| Compound | Space group | Case | Theory | Theoretical band-gap energy [eV] |
|---|---|---|---|---|
| monoclinic ordered In0.75Ga0.25P0.75As0.25 | Cm, No. 8 | biaxially strained by +2.4% in the (001) plane, cell otherwise fixed | GW (G0W0 from r2SCAN) | 0.8 |